r²SCAN+rVV10 run on a-SiCN:H with 39 at.% H (modeled as Si36N22C28H54), reaction Si-CH3 + HBr → Si-Br + CH4 of one molecule with one Si-CH3 bond, one site picked for a low-lying TS, d(Si–C) = 1.87 Å, attacked Si bound to 1 N + 3 C, leaving C to 3 H + 1 Si, ∠Si–C–X = 111°, 111°, 112° (remark: the glass is a bond-switching model) finished: ZPE correction to the energy of the unreacted molecule next to the bond (relative to the free gas and bare glass) = 0.05 eV, vibrational zero-point term in the reaction energy (starting from the free molecule and the gas-free glass, ending with the by-product as free gas) = 0.09 eV